- WMoO6 [P4cc]: DFT (PBE) formation energy per atom -2.0 eV per atom
- ordered Hf₀.₈Zr₀.₂S₀.₄Se₁.₆ [P3m1]: r2SCAN+D3(BJ) formation energy per atom -1.6 eV per atom
- ordered Zr₀.₅Ti₀.₅TaSi₂ [Pmm2]: DFT (PBE) (remark: doubtful: it includes the strain energy of another functional's geometry) formation energy per atom -0.4 eV per atom
- Y₃TlZnP₄ [P4̄3m]: DFT (PBE) formation energy per atom -0.8 eV per atom